Computed values

When the Y_La defect (9-fold site) in La2Pt2Ge3 (space group P21/m, #11) (1 out of 8) is calculated with r2SCAN-L, the average DOS within approximately ±0.4 eV of the Fermi level is 0.419 states/eV per atom. We ran r2SCAN+rVV10 on YCu3Ga2 (space group P63/mmc, #194) and found that its average DOS within approximately ±0.4 eV of the Fermi level is 0.398 states/eV per atom.